Computed values

At the HISS level, substitutional In on the P site near the In-terminated InP(001) surface covered with Al₂O₃ (4.7 Å into the InP from interface 2, the lower cation-terminated (001) face of InP against Al2O3, at a site bonded to 4 In) (remark: one site in one model; a metastable level in HSE06; the same calculation in HSE06 missed its lab check) shows an ε(+2/+1) − E_VBM, InP of 0.73 eV and an ε(+1/0) − E_VBM, InP of 0.63 eV.